interstitial H near the interface of amorphous Al2O3 on amorphous SiO2, 0.3 Å into the amorphous SiO2 from interface 2, bonded to 1 O at charge +1, bonded to 1 Al at charge -1
functional: r2SCAN
remark: one site in one model; its depth differs with its charge; the same calculation in HSE06 missed its lab check
transition level above valence band of amorphous Al2O3 (+1/-1): 2.94 eV